DFT results

- WSeTe (space group P-3m1, no. 164), two-dimensional structure, thickness 1 layer: r²SCAN+D3(BJ) computed smallest direct gap 1.478 eV
- BiSb3Te6 (space group Cm, no. 8): PBE+D3(BJ) formation energy -0.10 eV/atom
- ordered Hf0.75Zr0.25Se2, two-dimensional structure: DFT (PBEsol) electron affinity 5.10 eV
- CsCl-type MgAu(110) surface, film thickness 9.3 Å: DFT (PBEsol) (remark: doubtful: it includes the strain energy of another functional's geometry) surface energy 0.98 J/m2
- Y4AsPSe3 (space group P-6m2, no. 187): TPSS volume 27.6 Å³/atom
- Hf2Ti7 (space group Amm2), (010) surface, 6.8 Å film: DFT (PBE) (remark: doubtful: it includes the strain energy of another functional's geometry) surface energy 2.19 J/m2
- WC-type NbN (space group P-6m2), (11-20) surface, 5.9 Å film: DFT (PBE) density of states within about 0.2 eV of the Fermi level 0.643 states/eV per atom
- TaWSi4 (space group F222): DFT (PBEsol) lattice constant a 4.653 Å, lattice constant b 8.273 Å, lattice constant c 8.649 Å, density 9.518 g/cm³, mean distance to the nearest neighbour 2.531 Å, mean distance from Ta to its 14 nearest neighbours 2.820 Å
- CdHgSTe (space group Pmm2), Sb substituting for Cd, 1 in 8: DFT (PBE) computed widest gap near the Fermi level 0.302 eV, computed gap between filled and empty levels 0.000 eV
- PbSn(110) surface (space group Pmma, no. 51), film thickness 11.8 Å: WC (remark: doubtful: it includes the strain energy of another functional's geometry) surface energy 0.10 J/m2
- Ba2SrHf3O9 (space group Cmmm): r2SCAN meta-GGA volume 14.2 Å³/atom
- ordered In0.5Al1.5O3 (space group R3, no. 146): HSE06 hybrid DFT computed widest gap near the Fermi level 5.489 eV, computed gap between filled and empty levels 5.489 eV
- delta-TiH2 (space group Fm-3m), (110) surface, 6.2 Å film: r2SCAN meta-GGA work function 3.05 eV
- NaCoF4(010) surface (space group Cmmm, no. 65), film thickness 3.6 Å: PBEsol+U largest spin moment on one atom 3.254 μB
- Ga2Te2ClI (space group P2/m, no. 10), two-dimensional structure, 4-layer stack: DFT-LDA electron affinity 4.43 eV
- lanthanum carbide (LaC2), (001) surface slab, about 13 Å thick, with germanium in place of the outermost carbon: DFT (PBE) work function 4.99 eV
- alpha-trisilicon tetranitride, Ce_Si (site 2 of 2), sublattice concentration 1/12: PBE+D3(BJ) (remark: doubtful: it includes the strain energy of another functional's geometry) substitution energy 2.39 eV
- ZrHfN2 (space group P4/mmm), (110) surface, 4.5 Å film: r2SCAN meta-GGA density of states within about 0.2 eV of the Fermi level 0.497 states/eV per atom
- Hf2TiVO8 (space group Cm, no. 8): SevenNet-0 (machine-learned potential) transverse speed of sound in a polycrystal 2.825 km/s, elastic Debye temperature 397.4 K
- Zr4Co7Ge6 (space group Im-3m, no. 229), Hf_Zr, 12.5% Hf substitution: DFT (PBE) density of states within about 0.4 eV of the Fermi level 0.526 states/eV per atom
- CuIn4(110) surface (space group Ccce, no. 68), film thickness 5.4 Å: PET-MAD-S 1.6 (machine-learned potential) surface energy 0.50 J/m2
- KTlTiF6 (space group P3m1): DFT (PBEsol) computed band gap 3.76 eV
- Ga (space group R-3m), (0001) surface, 6.1 Å film: rev-vdW-DF2 density of states within about 0.2 eV of the Fermi level 0.413 states/eV per atom
- AgCu3O2(0001) surface (space group R-3m, no. 166), film thickness 12.3 Å: PBEsol+U+D3 surface energy 0.94 J/m2
- RuCoSi4(110) surface (space group C2/m, no. 12), film thickness 10.7 Å: r2SCAN meta-GGA work function 4.80 eV
- Mo4Ag(010) surface (space group Fmmm, no. 69), film thickness 8.8 Å: PET-OMat-S (machine-learned potential) surface energy 2.12 J/m2
- BaAl4(100) surface (space group I4/mmm, no. 139), film thickness 4.6 Å: DFT (PBEsol) (remark: doubtful) density of states within about 0.2 eV of the Fermi level 0.694 states/eV per atom
- V3CN2 (space group P-3m1, no. 164), v_C⁰, 24-atom cell, chemical potentials of the pure elements: DFT (PBEsol) (remark: doubtful: it includes the strain energy of another functional's geometry) formation energy 0.07 eV
- B3N2P (space group R32), C substituting for N (site 2 of 2), 1 in 12: PBE+D3(BJ) lattice constant a 4.425 Å, lattice constant c 26.48 Å, mean distance from the doped site to its 3 nearest neighbours 1.496 Å, change in volume per atom 0.375 %
- AlBN2(010) surface (space group Cm, no. 8), film thickness 6.7 Å: HSE06@PBE ionization energy 5.86 eV
- 6H-SiC (space group P63mc), neutral C-on-Si antisite (site 2 of 3), 48-atom cell: PBE0 computed widest gap near the Fermi level 3.517 eV, computed gap between filled and empty levels 3.517 eV; vs lab value: undoped SiC (6H, P63mc): band gap = 2.86 eV (298 K, indirect)
- Ti3WAl8 (space group Amm2, no. 38): DFT (PBEsol) density of states within about 0.4 eV of the Fermi level 0.521 states/eV per atom